With PBEsol on HSE06 geometries, we obtain for an O interstitial (O_i) in monoclinic ZrO2 in P21/c (charge +1, spin 1/2, about C1 symmetry, nucleus: Zr with 8 O at 2.07 to 2.59 Å, 2.59 Å from the atom with the most spin) (remark: this charge is never the stable one) a quadrupolar coupling constant of ⁹¹Zr of -25.3 MHz and a local spin population from Voronoi analysis of -0.003 electrons. Calculations on the reaction HfCl4 → HfCl3* + Cl* on bare TiN(100) (1.16 nm² cell, gas at 10 Pa) with transition-state theory on rev-vdW-DF2//r2SCAN+rVV10 (remark: this method missed its lab check on sticking probabilities) yield an Arrhenius activation energy at 250 °C, relative to the adsorbed state of 1.53 eV, a lg(k/s⁻¹) for the reaction starting from the adsorbed state, 250 °C of -1.2, a log10 kr (reverse reaction, kr in s⁻¹) at 250 °C of 11.2 and a log10(forward TOF / s⁻¹) at 250 °C, without the back reaction of -1.2.